First-principles data

* AgCu$_3$O$_2$ (space group Cmce, no. 64), uniaxially strained by -1% along [100]: DFT (PBEsol) (remark: doubtful) lattice parameter b 6.883 Å